Computed values

Bi2 Ca1 O6 (P-31m) by HSE06 -> calculated band gap 2.6 eV
Al1 Br5 Cl1 Lu1 (P1) by LDA (remark: doubtful) -> directionally averaged hole effective mass (harmonic mean) 1.721 m_0